Calculated properties

DFT-r2SCAN gives YPtGa in Pnma a net spin moment of 0.00 Bohr magnetons per atom.
derived from diffusion Monte Carlo on cohesion (with LDA's fixed nodes) and from the RPA on formation and cohesion (on r²SCAN's orbitals) gives Na3BeAlSi2O8 in P2_12_12 an amount by which the random phase approximation underestimates the cohesive energy of 0.25 eV/atom.
DFT-r2SCAN gives the (0001) surface of YNi5 in P6/mmm a γ_surf of 2.22 J m-2.
r²SCAN+rVV10 gives GeAs2Te4 in R-3m an E_form of 0.00 eV/atom.
DFT-r2SCAN predicts that TbCuGe in P6_3mc has a volume of 19.1 Å³ per atom.
diffusion Monte Carlo on cohesion (with LDA's fixed nodes) gives Li3BP2O8 in P-1 a DMC atomization energy per atom of 5.39 eV/atom.
DFT-HSE06 gives SrSiF6 in R-3m a computed band gap of 10.20 eV.
r²SCAN+DMFT at 600 K with a fixed double counting, paramagnetic gives Ta2GaN in P6_3/mmc a DMFT gap in the paramagnetic phase of 0.0 eV, a DFT+DMFT mass enhancement factor of 1.10, a linear specific-heat coefficient γ (DMFT, per f.u.) of 3.1 mJ/(mol K²), a largest instantaneous local magnetic moment along one axis from DMFT of 1.63 Bohr magnetons and a maximum persistent local magnetic moment along one axis in the paramagnetic state (DMFT) of 0.00 Bohr magnetons.
DFT-r2SCAN gives Sc4Pt7Si2 in Pbam a calculated density of 12.61 g/cc, a decomposition energy (negative if stable) of -11 meV atom⁻¹, an E_coh per atom of 6.28 eV/atom and a DOS(E_F) of 0.38 per eV per atom.
DFT-r2SCAN gives a (110) slab of face-centered cubic Au an electron work function of 5.01 eV. When it is measured, the work function is 5.2 eV (fcc, single crystal, (110) face).
diffusion Monte Carlo on cohesion (with LDA's fixed nodes, against r²SCAN) predicts that orthorhombic BeSiN2 in Pna21 has a ΔE_coh (DMC − DFT) of -0.02 eV/atom.
r²SCAN+DMFT at 600 K with J = 0.4 eV and a fixed double counting predicts that FeCo4Al3 in P4/mmm (j: 0.4, double counting: fixed, bands: r2scan, kelvin: 600) has a relative DMFT spectral weight of the magnetic ions at the poorer gap edge (taken as 0 for no gap or a gap set by a wide band) of 0.00 %.